Calculated properties

r2SCAN gives Ti3GeO in Cmcm a London penetration depth without defects in r2SCAN, with any correction for spin-orbit coupling of 81 nm, a coherence length without defects in r2SCAN, with any correction for spin-orbit coupling of 361 nm, a product of λ and the phonons' mean square energy in r2SCAN, with any correction for spin-orbit coupling of 462 meV² and a logarithmic mean energy of the phonons that couple in r2SCAN, with any correction for spin-orbit coupling of 26.1 meV.

r2SCAN+rVV10 gives ordered Ba$_{0.25}$Sr$_{0.75}$TiO$_{3}$ in P4/mmm, tetragonal a density of 5.41 g/cm³, an energy above competing phases of 3 meV/atom and a cohesive energy of 6.61 eV/atom.

r2SCAN predicts that trigonal NaSc2AsTe2 in P-3m1 (nonmagnetic calculation) has a volume of 25.7 Å³ per atom.

r2SCAN gives Sc$_{3}$TeSe$_{3}$ in I4$_{1}$32, cubic a least plasma energy over polarisations of 2.33 eV, a ratio of the second-greatest to the greatest of the three principal plasma energies of 1, a share of sunlight that a flat surface absorbs of 71 %, a transmittance of daylight through a film 10 nm thick of 57 %, a plasmonic quality −ε1/ε2 at 633 nm of 0.00 and a reflectance at 633 nm of 24 %.